Formula & Space group & Case & Functional & Result \\
\hline
AlGaSb2 & #156 & -0.75% uniaxial strain along [11-20] & PBE0@PBE & theoretical minimum direct band gap 1.577 eV \\
Zn6SSe5 & #156 & - & Stillinger-Weber (force field) & B0 69 GPa \\